Calculated properties

r2SCAN+rVV10 gives MoCl5 adsorbed on a full inhibitor layer of isopropanol (bound by iPrOH + OH* → C3H7O* + H2O; 3.6 per nm²) on amorphous Al2O3 with 7.2 OH/nm² (1.11 nm² surface unit cell) (remark: one patch of a glass that a learned potential made; the slab has a lower form) a minimum interatomic distance between Mo of the adsorbed molecule and H of the inhibitor layer of 3.31 Å, a height of the precursor Mo atom above the topmost heavy atom of the undisturbed layer of 2.7 Å and an adsorbate net charge from Bader analysis of -0.04 e.